When Os2LuGe2 (I4/mmm, tetragonal) is calculated with LDA, the density of states within about 0.2 eV of the Fermi level is 0.604 states/eV per atom.